DFT results

An interstitial Ca atom (Ca(i)) in diamond cubic Si (charge +1, spin 1/2, about C3v symmetry, nucleus: Si with 4 Si at 2.31 to 2.51 Å and 1 Ca at 2.55 Å, 2.55 Å from the atom with the most spin) was studied in r²SCAN on HSE06 geometries (remark: probably depends on the cell's size; the isotropic part lacks core polarization), where its isotropic HFCC of ²⁹Si equals -109 MHz and its anisotropic ²⁹Si hyperfine constant b (A∥ = a + 2b) equals -2.87 MHz.
Within LAK on r²SCAN geometries, an O atom (bonded to 1 In, 1 Ga and 2 Zn at 1.86 to 2.44 Å) in amorphous InGaZnO4 quenched at 270 K/ps (pristine structure from quench run 7) (remark: such values missed their lab check; a learned potential made the glass; the sign means little, as η is near 1) is found to have a ¹⁷O C_Q of 2.64 MHz.
Within r²SCAN+rVV10, the reaction Ti(NMe2)4 → Ti(NMe2)3* + NMe2* (Ti(NMe2)4 = tetrakis(dimethylamido)titanium) on amorphous TiO2 with 4.1 OH/nm² (slab cell with a surface area of 1.46 nm²) (remark: not checked against measurements; one patch of a glass that a learned potential made) is found to have a reaction energy from the separated reactants to the adsorbed products, with the surface annealed of -1.90 eV.
A Si dangling bond (backed by three Si, a centre of the Pb family) with B in place of the Si near the interface of SiO2 on Si(001), model 3 (distance from interface 1 into the Si: 0.9 Å) was studied in HISS (remark: one site in one model; not checked against measurements), where its passivation reaction energy (negative if exothermic) exchanging atoms with α-rhombohedral B and Si (Fermi level at mid-gap of Si) equals 0.10 eV.
A surface Hf atom (bonded to 6 O, and to Ru of the adsorbate; 1.9 Å below the adsorbate-free surface's top heavy atom) beside the adsorbed product of the step O-H* + Ru(EtCp)2 → O-Ru(EtCp)* + EtCpH on hydroxylated monoclinic HfO2(-111), with 2.3 terminal OH and 2.3 bridging OH per nm² (coverage 0.76 per nm²) was studied in HSE06 ΔSCF on r²SCAN+rVV10 geometries (remark: its lab check passed, but had no case like this; the product may have lower forms; less sure for a transition metal in a compound), where its Hf 4f7/2 BE shift from the substrate signal equals -0.31 eV.
Within optB88-vdW on rev-vdW-DF2 geometries, an ordered monolayer of the carboxylic acid C13H26O2 (R-COOH → RCOO* + ½ H2, R = dodecyl) on bare Cu(111) (4.55 molecules per nm², 1 per cell) (remark: not checked against measurements; noisy by about 0.05 eV) is found to have a Φ_bare of 5.06 eV.
The reaction O-H* + Mo(PhEt)2 → O-Mo(PhEt)(PhEt·H)* (Mo(PhEt)2 = bis(ethylbenzene)molybdenum) at a full inhibitor layer of (dimethylamino)trimethylsilane (bound by SiMe3(NMe2) + H* → SiC3H9* + C2H7N; 2.8 per nm²), less one molecule per cell, on amorphous SiO2 with 4.1 OH/nm² (lateral cell area 1.45 nm², under 10 Pa of gas) was studied in transition-state theory on ωB97M-V//r²SCAN+rVV10 (remark: not checked against measurements; a spectator ligand has slipped on or left its metal; from a constrained structure, not a true saddle; one patch of a glass that a learned potential made; the slab has a lower form; with estimated vibrations), where its log10 of the net rate per site in s⁻¹ at 150 °C, ignoring competing reactions equals -22.5, its log10 of the net rate per site in s⁻¹ at 250 °C, ignoring competing reactions equals -18.6 and its log10 of the net rate per site in s⁻¹ at 350 °C, ignoring competing reactions equals -15.9.
Within r²SCAN+rVV10, TiCp2Me2 adsorbed on hydroxylated α-Al2O3(0001), with 15.3 bridging OH per nm² (undissociated, 0.73 molecules/nm²) is found to have an adsorbate net charge from Bader analysis of 0.00 e and a shift in the local vacuum level above the surface upon adsorption of 0.12 eV.
A Zn atom (bonded to 4 O; 2.92 Å from the defect) at an O vacancy holding two H (charge +2; as one H on metal and a hydroxyl; the missing O was bonded to 2 Ga and 2 Zn; nearest metals Ga at 1.8 Å, Zn at 2.2 Å, Ga at 2.3 Å, Zn at 2.5 Å and Ga at 3.2 Å) in amorphous Ga-Zn mixed oxide with a molar Ga-to-Zn ratio of 5:1 was studied in r²SCAN (remark: such values missed their lab check; a learned potential made the glass), where its nuclear quadrupole coupling constant C_Q of ⁶⁷Zn equals 14.2 MHz and its asymmetry parameter of the nuclear quadrupole interaction equals 0.15.
Within harmonic transition-state theory on rev-vdW-DF2, the bond scission of adsorbed BHCl that gives BCl* and H* on molybdenum (110) (remark: this method missed its lab check on barriers) is found to have a base-10 logarithm of the forward reaction rate constant in s⁻¹ at 200 °C of 11.1, a base-10 logarithm of the forward reaction rate constant in s⁻¹ at 300 °C of 11.5, a base-10 logarithm of the forward reaction rate constant in s⁻¹ at 400 °C of 11.7 and a log10 of the reverse rate constant in s⁻¹ at 300 °C, per site at unit coverages of 9.9.
Al(CH3CH(CH2)CH3)3 adsorbed on Al/Ni-terminated NiAl(110) precovered with 1.8 (Cp) per nm² (lateral cell area: 1.64 nm²) was studied in RPBE//rev-vdW-DF2 (remark: the same calculation in rev-vdW-DF2 missed its lab check on clean surfaces; an adsorbed state may be short-lived; it binds differently on the clean surface), where its change in adsorption energy relative to the clean surface (positive = weaker binding) equals 0.28 eV.
gaseous ZnH(OMe) (name: hydrido(methoxo)zinc) was studied in binary-encounter-Bethe (BEB) theory on Hartree-Fock orbitals with an ωB97M-V threshold (remark: not checked against measurements), where its total electron ionization cross section at 10 eV equals 0.0266 Å², its total electron ionization cross section at 12 eV equals 0.280 Å², its total electron ionization cross section at 15 eV equals 1.03 Å², its total electron ionization cross section at 20 eV equals 2.52 Å², its total electron ionization cross section at 30 eV equals 4.84 Å² and its total electron ionization cross section at 50 eV equals 6.96 Å².
The reaction [C6H6N]* + WCl5 → Cl* + [C6H6N]WCl4 at a full inhibitor layer of aniline (bound by aniline → C6H6N* + ½ H2; 4.5 per nm²) on bare TiN(100) (1.78 nm² cell, gas at 10 Pa) was studied in transition-state theory on rev-vdW-DF2//r²SCAN+rVV10 (remark: not checked against measurements; an inhibitor lifts off the surface, over an unknown barrier; from a constrained structure, not a true saddle; in the adsorbed product the ligand only bridges to the surface; with estimated vibrations), where its common logarithm of the rate coefficient for the reverse process (per second) at 400 °C equals 11.2.
a reconstructed, initially bare β-Ga2O3(010) surface with 5.1 HCl/nm² adsorbed (A = 1.37 nm² per surface cell) was studied in HSE06//r²SCAN+rVV10 (remark: a rebuilt layer, which a real surface needn't reach), where its change in the vacuum level from the unmodified surface, with potentials aligned deep in the slab equals -0.31 eV.
Within B2GP-PLYP-D3(BJ)//ωB97X-D3(BJ), the gas-phase dissociative electron attachment e⁻ + SnMe3(SMe) → SnMe2(SMe)⁻ + CH3 (remark: not checked against measurements) is found to have a thermodynamic threshold energy at 0 K of 0.79 eV.
Within transition-state theory on optB88-vdW//r²SCAN+rVV10, the reaction N-H* + Ru(EtCp)(NC4H4) → N-Ru(EtCp)* + pyrrole (Ru(EtCp)(NC4H4) = (ethylcyclopentadienyl)(pyrrolyl)ruthenium) at a full inhibitor layer of acetic acid (bound by AcOH + NH2* → C2H3O2* + NH3; 4.3 per nm²), less one molecule per cell, on amorphous Si3N4 with 4.3 NH2 and 4.3 NH per nm² (1.16 nm² cell, gas at 10 Pa) (remark: not checked against measurements; its edge-sharing tetrahedra may be unusually reactive; one patch of a glass that a learned potential made; the slab has a lower form; with estimated vibrations) is found to have a log10 of the net rate per site in s⁻¹ at 150 °C, ignoring competing reactions of -17.8, a log10 of the net rate per site in s⁻¹ at 250 °C, ignoring competing reactions of -13.5 and a log10 of the net rate per site in s⁻¹ at 350 °C, ignoring competing reactions of -10.8.
Within CCSD(T)//ωB97X-D3(BJ), the gas-phase DEA channel Pd(CO) + e⁻ → Pd⁻ + CO (remark: not checked against measurements) is found to have a thermodynamic threshold energy at 0 K of 1.33 eV.
scission of surface-bound CH3C(CH2)NC into surface-bound CH3C(CH2)N and a carbon adatom on the Ni/Si termination of NiSi(111) was studied in RPBE//rev-vdW-DF2 (remark: not checked against measurements; the surface itself rearranges), where its ΔE of reaction with adsorbates at infinite separation equals -0.34 eV.
the reaction Ru(dmpd)2* + O* → Ru(dmpd)* + CH3C(CH2)CHC(CH2)(CH3)O* on Ru(10-15) (dmpd: 2,4-dimethylpentadienyl) was studied in optB88-vdW//rev-vdW-DF2 (remark: this method puts whole depositions too far uphill), where its ΔE of reaction with adsorbates at infinite separation equals -0.64 eV.
Within r²SCAN with semicore states, an In atom (bonded to 6 O at 2.17 to 2.29 Å) in non-crystalline In–Ga–Zn oxide with [In]:[Ga]:[Zn] = 10:1:1 (pristine structure from quench run 4) (remark: such values missed their lab check, which had only other elements; a learned potential made the glass) is found to have an indium-115 quadrupolar coupling C_Q of 186 MHz.
Within LC-ωPBE-D3(BJ)/SMD//B3LYP-D4, the aqueous cleavage of the Sn-O bond of Sn(CH3)(OH)2-OSn(OH)2CH3 (a cluster model of a tin-oxo resist) by acetic acid (microsolvated by 3 additional H2O, etchant at 1 M, associative route (new group binds the metal first), not the lowest identified) (remark: this method missed its lab check; rough, as a constrained structure stands in for a saddle; the metal has fewer neighbors than in many solids, so may react far more easily than its film; the metal may hold too few waters; ωB97M-V's barriers on metals are below measured ones; forms with a further bridge, which can be much lower, were left out) is found to have a Δ‡G at 25 °C (greatest increase from the reactants or any preceding local minimum) of 29.2 kJ/mol.
A S-for-Se substitution (S(Se)) in GeAsSe (Pnna, no. 52) was studied in r²SCAN+rVV10 (remark: this charge state isn't settled), where its dNN(S–Ge) at q = -2 equals 2.25 Å and its sulfur displacement from the lattice site in the -2 charge state equals 0.23 Å.
Within optB88-vdW//rev-vdW-DF2, the bond scission of adsorbed NCCN that gives CCN* and N* on rhodium (111) (remark: not checked against measurements) is found to have a ΔE of reaction with adsorbates at infinite separation of -0.96 eV.
Within HSE06, interstitial H in amorphous In-Zn-O with an In/Zn atomic ratio of 5/1 (remark: a learned potential made the glass; not checked against measurements; in r2SCAN it would probably ionise first at some sites; a larger cell would probably lower r2SCAN's barrier at some sites) is found to have a site-to-site standard deviation of the lowest H hopping barrier, metal-to-metal hops, q = -1 of 0.38 eV.